Computed values

compound; space group; system; method; remark; result
LaBi3Mn4O12; #6; -; DFT (r2SCAN); -; ΔEf -2.00 eV atom⁻¹
SrBe3O4; #190; oxygen monovacancy (V_O), Wyckoff 2d, x = 2/3, y = 1/3, z = 0.25, chemical potentials most favourable to this defect; r²SCAN with HSE06 band edges; further charges may be stable; "formation energy (charge +2, Fermi level at VBM) -6.17 eV; formation energy (charge +1, Fermi level at VBM) -2.84 eV; formation energy (charge 0, Fermi level at VBM) 1.29 eV"